Computed values

## gaseous PtCl2(PMe3), name: dichloro(trimethylphosphine)platinum
ωB97M-V//ωB97X-D3(BJ) results
Pt 5d share of the extra electron's orbital in the relaxed anion: 42 %
Cl 3p share of the extra electron's orbital in the relaxed anion: 29 %
Pt 6s share of the extra electron's orbital in the relaxed anion: 12 %
P 3p share of the extra electron's orbital in the relaxed anion: 8 %
share of the extra electron's orbital in the relaxed anion that lies outside the free atoms' occupied shells: 5 %
root-mean-square radius of the extra electron's orbital in the relaxed anion: 2.0 Å